Calculated properties

A Ga vacancy in zinc blende gallium arsenide (F-43m) (charge -2, spin 1/2, about C3v symmetry, nucleus: As with 3 Ga at 2.43 to 2.44 Å, 3.7 Å from the atom with the most spin, mean of 3 alike) was studied in PBEsol on HSE06 geometries (remark: sensitive to the k-mesh; the isotropic part lacks core polarization; in a test radical the isotropic part was over 25% off the all-electron value), where its ⁷⁵As isotropic hfcc equals 53.3 MHz and its b(⁷⁵As) (anisotropic hf term, A∥ = a + 2b) equals 10.1 MHz.